compound  symmetry  functional  atomic volume [Å³ per atom]
InAsS4  I-4  TM  24.9